Calculated properties

1. KHCl2 (R-3m): r²SCAN+D3(BJ) mean atomic volume 29.4 A^3/atom
2. intermetallic VPdCoNi (Pmmm): DFT-r2SCAN E_f -0.05 eV atom⁻¹
3. CdClSbTe2 (C2/m): DFT-HSE06 calculated lowest direct bandgap 1.411 eV, arithmetic mean of the Voigt and Reuss shear moduli 11.15 GPa, Hill Young's modulus EH 28.30 GPa, Voigt-Reuss-Hill Poisson ratio ν_VRH 0.269, longitudinal acoustic velocity (polycrystalline average) 2.559 km s⁻¹, transverse wave speed cT in a polycrystalline solid 1.438 km s⁻¹
4. magnesium cobalt gold boride MgCoAu2B (P4/mmm): DFT-PBEsol E_f -0.02 eV atom⁻¹
5. Sc4SnGeSe2 (P2/m): DFT (LDA) E_f -1.25 eV atom⁻¹
6. intermetallic Ni5BiIn9 (P31m): PET-OMat-S (machine-learned potential) arithmetic mean of the Voigt and Reuss shear moduli 14.69 GPa, Hill Young's modulus EH 41.13 GPa, elastic stiffness constant C11 106.2 GPa, elastic stiffness constant C12 57.72 GPa, elastic stiffness constant C13 53.51 GPa, elastic stiffness constant C33 81.47 GPa
7. C6H8Cl2N2Pt (P2/c): r²SCAN+rVV10 E_f -0.26 eV atom⁻¹
8. Pt3ZrTeSe7 (P3m1), at 2 GPa: GFN1-xTB (tight binding) calculated E_gap 0.00 eV
9. strontium niobium antimonide SrNbSb2 (R-3m): RPA@r²SCAN E_f -0.52 eV atom⁻¹
10. Pb6ZnSTe6 (R3m): PET-OMAD-S (machine-learned potential) frequency of the lowest Γ-point optical mode (negative values denote imaginary frequencies) 21.57 1/cm
11. C11H13ClN2O (P-1): r²SCAN+D4 (remark: doubtful) electron effective mass 5.14 m0
12. chalcopyrite GeMgP2, +3% (001) biaxial strain: MGGAC E_onset (α = 10 μm⁻¹) 3.042 eV, spectral reflectance at 589 nm 24.77 %, refractive index at a wavelength of 589 nm 2.982, extinction coefficient k at 589 nm 0.000, refractive index at a wavelength of 193 nm 1.980, extinction coefficient k at 193 nm 2.411
13. Cd4STe3 (Pm-3m): DFT (LDA) (remark: doubtful: it includes the strain energy of another functional's geometry) E_f -0.24 eV atom⁻¹
14. intermetallic Mo3Rh (Pm-3n): DFT-PBEsol density of states within about 0.2 eV of the Fermi energy 1.317 states/eV per atom
15. cubic Laves phase CaIr2: DFT-r2SCAN mean atomic volume 17.9 A^3/atom
16. Au2CdGeSe2Te2 (Fmm2): DFT (LDA) density of states within about 0.2 eV of the Fermi energy 0.142 states/eV per atom